PBE predicts that cubic ordered InSb0.25As0.75 (P-43m, no. 215) has a mixing enthalpy with respect to F-43m InAs and F-43m InSb of 16.98 meV atom⁻¹.

revPBE gives the neutral Ge self-interstitial (Ge_i) in rhombohedral ordered Ge0.375Si0.625 (R3m, no. 160) (32-atom cell, Si-rich) (remark: doubtful: it includes the strain energy of another functional's geometry) a formation energy of 3.69 eV.

SCAN predicts that triclinic HfTiGe2O8 (P-1, no. 2) has a volume per atom of 10.4 Å3/atom.

mBJ gives Ge substituting for Al (next to 1 As and 3 P) in Al2PAs (R3m) (under -1.2% of biaxial strain in the (0001) plane ({111} on the underlying cubic axes), 1 in 14) a total spin moment per cell of 1 Bohr magnetons and a maximum local spin moment of 0.154 Bohr magnetons.

optB88-vdW gives an isolated sheet of trigonal PtSeTe (P3m1, no. 156) (1 layer) (remark: doubtful) an electron affinity of 4.78 eV.

LDA predicts that S incorporated on the P sublattice (S_P) in hexagonal MoP (molybdenum monophosphide) (P-6m2, no. 187) (12.5% S) has a density of states N(E) averaged over approximately E_F ± 0.4 eV of 0.362 states/eV per atom.

PBE gives Ti incorporated on the Zr sublattice (Ti_Zr) in cubic Zr4Co7Ge6 (Im-3m, no. 229) (1 in 8) a density of states N(E) averaged over approximately E_F ± 0.4 eV of 0.557 states/eV per atom.

LDA gives monoclinic LuTaO4 (lutetium orthotantalate) (P2/c, no. 13) (remark: doubtful: it includes the strain energy of another functional's geometry) a ΔE_f of -3.67 eV per atom.